{"compound": "TiMoSi₂C₄", "space_group": "P3m1", "method": "HSE06 hybrid DFT", "remark": "without LO-TO splitting", "highest zone-center phonon frequency [cm-1]": 794}
{"compound": "zirconium disulfide", "space_group": "P6₃mc", "system": "-4.5% (0001) biaxial strain, out-of-plane dimension fixed", "method": "optB86b-vdW", "calculated band gap [eV]": 0.52, "experimental value": "unstrained ZrS2 (P-3m1): band gap 1.82 eV"}
{"compound": "MgGaAlSeSTe₂", "space_group": "P1", "system": "(010) plane strained biaxially by +1%", "method": "MACE-MPA-0 (machine-learned potential)", "energy relative to the unstrained cell [meV/atom]": 1.141, "mean in-plane stress, positive in tension [GPa]": 0.626}
{"compound": "ordered Sr₀.₅Ca₀.₅O", "space_group": "P4/mmm", "system": "pressure: 4 GPa", "method": "HSE06 hybrid DFT", "calculated smallest direct gap [eV]": 4.911}
{"compound": "Sc₂Ni₂Pb", "space_group": "Immm", "method": "DFT (PBEsol)", "lowest optical phonon at the zone centre (negative if imaginary) [cm⁻¹]": 69.79}
{"compound": "BaCu₂Ga", "space_group": "R3̄m", "method": "DFT-LDA", "formation energy [eV/atom]": -0.22}
{"compound": "PtPd2In", "space_group": "P4/mmm", "method": "r2SCAN+SOC", "formation energy [eV/atom]": -0.45}
{"compound": "BaPtCd₃", "space_group": "I4mm", "method": "r2SCAN meta-GGA", "density [g/cm³]": 8.551, "mean distance to the nearest neighbour [Å]": 2.908, "lattice constant a [Å]": 4.547, "mean distance from the Cd site to its first shell of neighbours [Å]": 2.871}
{"compound": "ordered Sn₀.₆Ge₀.₄S₂", "space_group": "P3̄m1", "system": "-2.4% (0001) biaxial strain, out-of-plane dimension fixed", "method": "vdW-DF3-opt1", "energy relative to the unstrained cell [meV/atom]": 14.27, "mean in-plane stress, positive in tension [GPa]": -4.601}
{"compound": "InAl₆N₇", "space_group": "R3m", "system": "+1% [0001] uniaxial strain, lateral dimensions fixed", "method": "r2SCAN meta-GGA", "energy relative to the unstrained cell [meV/atom]": 1.525, "uniaxial stress, positive in tension [GPa]": 4.377}
{"compound": "Zr₂Co₂Ag", "space_group": "Immm", "method": "DFT (PBEsol)", "remark": "without LO-TO splitting", "highest zone-center phonon frequency [cm-1]": 280}
{"compound": "sodium telluride", "space_group": "P4/nmm", "method": "HSE06 hybrid DFT", "density [g/cm³]": 3.209, "mean distance to the nearest neighbour [Å]": 3.096, "lattice constant a [Å]": 4.735, "lattice constant c [Å]": 8.013, "mean distance from the Na site to its first shell of neighbours [Å]": 3.469, "experimental value": "Na2Te (Fm-3m): density 2.9 g/cm³"}